Computed values

1. Hf₃MnIr₂ [P4/mmm, #123], (110) slab, slab thickness = 4.6 Å: HSE06 (remark: doubtful) density of electronic states g(E) within roughly 0.2 eV on either side of the Fermi level 0.635 states/eV per atom, spin polarisation in the vicinity of the Fermi level -10.68 %
2. As₂Te₃, neutral As-on-Te antisite (6-fold site) in a sheet, 35 atoms per supercell: WC workfunction 4.90 eV
3. Al₃AsSb₂ [P6₃mc, #186]: LDA mean atomic volume 26.3 Å3/atom
4. CsVS₃ [P1̄, #2]: r2SCAN calculated band gap 0.42 eV
5. Sr₆AsP₂At₃ [C2/m, #12]: BEEF-vdW mean atomic volume 37.7 Å3/atom
6. Ir₇Cu [Fm3̄m, #225], Au replacing Cu, substituted fraction x = 1/4: vdW-DF-cx (remark: doubtful: it includes the strain energy of another functional's geometry) ΔE_sub 0.95 eV
7. FeNi₂ [P6̄2m, #189]: HISS (remark: doubtful: the cell isn't fully relaxed) density of electronic states g(E) within roughly 0.4 eV on either side of the Fermi level 0.253 states/eV per atom, spin polarisation in the vicinity of the Fermi level -11.61 %, largest local spin magnetic moment μ_spin 3.452 μB
8. Mo₂C [R3̄m, #166], (112̄0) slab, slab thickness = 7.4 Å: r2SCAN+SOC workfunction 4.02 eV; vs expt.: Mo2C (phase not stated): work function = 4.74 eV